Simulation summary

LiCa2PSe (space group P4/mmm) was studied in r²SCAN (remark: without LO-TO splitting), where its highest Γ-point phonon frequency equals 712 cm^-1.

Within PET-OMAD-S (machine-learned potential), Sc4TiVNi6 (space group C2/m) (at 15 GPa) (remark: without LO-TO splitting) is found to have a highest Γ-point phonon frequency of 328 cm^-1.

Within HSE, Ni2B (space group I4/mcm) (remark: without LO-TO splitting) is found to have a highest Γ-point phonon frequency of 459 cm^-1.

Within GGA-PBEsol, MgIn2GeN4 (space group I-42m) (remark: without LO-TO splitting) is found to have a highest Γ-point phonon frequency of 677 cm^-1.

ordered In0.2Al0.8P0.6As0.4 (space group I-4m2) (fixed InGa4P3As2 cell) was studied in HSE (remark: without LO-TO splitting), where its highest Γ-point phonon frequency equals 456 cm^-1.

HfIr (space group P4/mmm) was studied in HSEsol, where its density of electronic states g(E) within roughly 0.2 eV on either side of the Fermi level equals 0.555 states/eV per atom and its mean Fermi velocity ⟨v_F⟩ equals 6.146 10⁵ m/s.

Nb2ZnGa5 (space group Cmmm) was studied in r²SCAN, where its volume per atom equals 15.6 Å3/atom.

FeB-type HfSi (space group Pnma) (applied [010]–[100] shear of +2.25%) was studied in HSE, where its calculated bandgap equals 0.00 eV.